At the DD-r²SCANH with spin-orbit coupling level, RaMg$_2$(AsO$_4$)$_2$ (R$\bar{3}$, #148) shows a smallest vertical gap relative to the band gap E$_g$, both from DD-r2SCANH of 0.00 eV.
At the DD-r²SCANH with spin-orbit coupling level, Ca$_3$PbSe$_4$ (R$\bar{3}$m, #166) shows a smallest vertical gap relative to the band gap E$_g$, both from DD-r2SCANH of 0.00 eV.
According to DD-r²SCANH with spin-orbit coupling, Mg2SnGeP4 (I-4) has a smallest vertical gap relative to the band gap E$_g$, both from DD-r2SCANH of 0.00 eV.
At the DD-r²SCANH with spin-orbit coupling level, 10H-ZnS (P6$_3$mc, #186) shows a smallest vertical gap relative to the band gap E$_g$, both from DD-r2SCANH of 0.00 eV.
According to DD-r²SCANH with spin-orbit coupling, KSbP$_2$Se$_6$ (P2$_1$, #4) has a smallest vertical gap relative to the band gap E$_g$, both from DD-r2SCANH of 0.09 eV.
At the DD-r²SCANH with spin-orbit coupling level, Ba$_3$Ge$_2$As$_4$ (P2$_1$/c, #14) shows a smallest vertical gap relative to the band gap E$_g$, both from DD-r2SCANH of 0.11 eV.
At the DD-r²SCANH with spin-orbit coupling level, Bi$_2$MgTiO$_6$ (R3, #146) shows a smallest vertical gap relative to the band gap E$_g$, both from DD-r2SCANH of 0.08 eV.
At the DD-r²SCANH with spin-orbit coupling level, Mg$_2$ZnTe$_3$ (Cc, #9) shows a smallest vertical gap relative to the band gap E$_g$, both from DD-r2SCANH of 0.00 eV.